crystal & space group & system & functional & remark & result \\
\hline
Ho$_3$Ru$_2$Ge$_3$ & No. 63 & - & r2SCAN+rVV10 & 4f moments left out & total magnetic moment per atom 0.00 μB/atom \\
NbOBr2 & P-1 & - & rev-vdW-DF2 & - & total magnetic moment per atom 0.00 μB/atom \\
Li$_3$Sn$_2$Cl$_7$ & No. 8 & - & DFT (PBEsol) & - & static dielectric constant κ 43.0 \\
MoTeO$_6$ & No. 2 & - & DFT (r2SCAN) & - & clamped-ion dielectric permittivity ε(∞) 5.46; lowest optic-mode frequency ω$_{opt}$,min 83 cm⁻¹; highest zone-centre phonon wavenumber with the longitudinal-optical (LO) correction 1031 cm⁻¹; highest principal index of refraction 2.43; maximum principal value of the molybdenum Born effective charge tensor 8.42 e \\
CuNH2 & Cmcm & - & the Bethe-Salpeter equation (on r2SCAN's bands) & - & BSE-calculated electron–hole binding energy of the lowest-lying spin-singlet exciton 0.719 eV; energy of the first bright exciton relative to the lowest singlet exciton 48 meV; E(first non-dark singlet) − E(S$_1$) 48 meV; total oscillator strength f$_{tot}$ of the first bright exciton 2.88 per nm³; polarization-maximized oscillator strength of the lowest bright excitonic transition 8.6 per nm³; exciton singlet–triplet splitting 254.0 meV \\
1T-PdTe$_2$ & - & - & DFT (r2SCAN) & - & signed spin polarisation of the current (majority +, minority −) 0.0 %; minimum plasma energy ħω_p over all directions 5.39 eV; plasma frequency maximized over polarization directions 5.89 eV; resistivity scaling figure of merit ρ$_0$ × λ 13.0 10⁻¹⁶ Ω m²; resistivity times electron mean free path along the axis where the product is smallest 12.5 10⁻¹⁶ Ω m²; product of bulk resistivity and mean free path along the least favourable axis 14.1 10⁻¹⁶ Ω m² \\
LuAuGe & No. 186 & - & DFT (r2SCAN) & - & total magnetic moment per atom 0.00 μB/atom \\
Li$_2$MgIn$_3$ & No. 51 & wavelength: 200, thickness: 10 & r2SCAN, from the optical spectrum & - & plasma frequency ω$_p$ of the free electrons 6.48 eV \\
LiTaRu$_2$ & No. 225 & - & DFT (r2SCAN) & - & total magnetic moment per atom 0.00 μB/atom \\
TiP$_2$O$_6$F$_2$ & No. 164 & - & vdW-DF3-opt2 & - & interlayer slip barrier per unit area 8.94 meV/Å^2; interlayer sliding barrier (at the harder gap if there are two) 8.94 meV/Å^2 \\
MgNbN$_2$ & No. 194 & - & DFT (r2SCAN) & - & highest magnetic moment on any atom 0.30 μ_B; net magnetization 0.00 T; magnitude of the spin polarisation of the Fermi-level density of states 0.0 %; magnetic energy difference ΔE = E$_{other}$ − E$_{FM}$ (lowest-energy other order) -6 meV per magnetic atom \\
NaAlGeSe$_4$ & No. 23 & - & r2SCAN+rVV10 & - & lowest optic-mode frequency ω$_{opt}$,min 39 cm⁻¹; highest zone-centre phonon wavenumber with the longitudinal-optical (LO) correction 425 cm⁻¹; frequency ω for in-phase motion of sodium and its periodic copies 98 cm⁻¹ \\
Ti$_2$H$_5$ & No. 166 & - & isotropic Eliashberg theory in PBEsol & - & superconducting transition temperature from isotropic Eliashberg theory 0.4 K \\
KPbHS$_2$ & No. 160 & - & at 0 K, r2SCAN+rVV10 & - & largest component of the clamped Pockels tensor 12.40 pm/V; clamped (n³r)_max 132.7 pm/V; maximum clamped EO figure of merit n³r/ε$_r$ (ε$_r$ in the field direction) 13.50 pm/V \\
K2S3 & Cmc21 & - & hybrid DFT (HSE06) & - & calculated band-gap energy 2.36 eV \\
BaBe2(PO4)2 & P-3 & - & DFT (r2SCAN) & - & total magnetic moment per atom 0.00 μB/atom \\
NaCa2IO6 & P21/c & - & DFT (r2SCAN) & - & LTC in the direction of easiest heat flow at room temperature from the phonon Boltzmann equation at the r2SCAN level 2.79 W/mK; Λ at κ$_{cum}$/κ$_L$ = 0.5 (r2SCAN phonon BTE, 300 K) 19.4 nm; average lattice thermal conductivity κ$_L$ at room temperature without isotope scattering (Boltzmann transport equation, r2SCAN) 2.62 W/mK; four-phonon contribution to the total scattering rate of heat-carrying phonons at room temperature (BTE, r2SCAN) 13 % \\
Ti(SeO$_3$)$_2$ & No. 143 & - & r2SCAN+rVV10 & - & ρ 4.21 g cm⁻³; E$_{compound}$ − E$_{competing}$ phases 34 meV atom⁻¹; crystal binding energy relative to isolated atoms 4.69 eV per atom \\
HgSi$_6$O$_{12}$ & No. 148 & - & DFT (r2SCAN) & - & total magnetic moment per atom 0.00 μB/atom \\
Mo$_2$TeO$_8$ & No. 164 & - & r2SCAN+D4 & - & volume 16.0 Å^3/atom \\
AgC$_4$N$_3$ & No. 46 & - & r2SCAN+D4 & - & minimum energy spacing between the highest and second-highest valence bands near the band edge 0.01 eV; effective hole mass m$_h$* along the direction of smallest mass 1.16 m_e; effective hole mass m$_h$* along the direction of largest mass 6.61 m_e; energy separation to the next band at the valence band maximum 0.35 eV; mean in-plane effective mass of holes m$_h$* 1.72 m_e \\
LiSc$_3$O & No. 221 & - & DFT (r2SCAN) & - & ρ 2.98 g cm⁻³; E$_{compound}$ − E$_{competing}$ phases 148 meV atom⁻¹; crystal binding energy relative to isolated atoms 4.45 eV per atom; total density of states (TDOS) at E$_F$ 0.95 per eV per atom \\
MgPd$_3$In & No. 107 & - & DFT (PBEsol) & - & volume 15.9 Å^3/atom \\
Hf$_2$ZrGeO$_8$ & No. 121 & temperature: 300 & Boltzmann equation in PET-MAD (on a structure that the potential relaxed and DFT didn't) & - & average lattice thermal conductivity at room temperature from the Boltzmann transport equation with a machine-learned potential 3.10 W/mK; largest eigenvalue of the κ$_l$ tensor at room temperature (MLIP + BTE) 3.60 W/mK; Boltzmann-transport lattice thermal conductivity κ$_l$ along the poorest-conducting direction at room temperature from a machine-learned force field 2.10 W/mK; κ$_{ph}$ anisotropy ratio (max/min, 300 K, MLFF + BTE) 1.70; MLIP-BTE average κ$_{lat}$ at room temperature with no isotope scattering 3.10 W/mK; mean relative phonon linewidth at room temperature (BTE, machine-learning potential) 3.1 % \\
ZrVO$_3$(PO$_4$) & No. 148 & - & r2SCAN, of the electrons alone, at long wavelengths & - & index of refraction (n) 1.847; optical birefringence 0.008 \\
Ta4NiC & P4/mcc & - & DFT (LDA) & - & ρ 16.14 g cm⁻³; total density of states (TDOS) at E$_F$ 0.64 per eV per atom \\
PaRh2B2C & No. 139 & - & DFT (r2SCAN) & - & ρ 10.64 g cm⁻³; crystal binding energy relative to isolated atoms 6.85 eV per atom; total density of states (TDOS) at E$_F$ 0.482 per eV per atom \\
Ba2PdTl & Amm2 & - & DFT (r2SCAN) & - & volume 36.7 Å^3/atom \\
Sr$_2$RhH$_6$ & No. 225 & - & DFT (r2SCAN) & - & electrical resistivity at 300 K 14.8 uOhm cm \\
Ba$_2$Mn$_2$SbAsF$_2$ & No. 129 & - & DFT (r2SCAN) & - & conduction-band effective mass 2.81 m_e \\
K$_2$BeSi$_4$O$_{10}$ & No. 14 & - & DFT (r2SCAN) & - & intensity of the strongest IR band in the 770–1250 cm⁻¹ region relative to the total IR intensity at all frequencies 13 %; maximum IR mode intensity (770–1250 cm⁻¹) 1421 km/mol per formula unit; total IR intensity per unit volume between 770 and 1250 cm⁻¹ 32.54 km/mol per Å³ \\
Pb$_2$InNbO$_6$ & No. 44 & - & DFT (r2SCAN) & - & electronic dielectric permittivity ε$_{el}$ (r2SCAN meta-GGA) 5.32 \\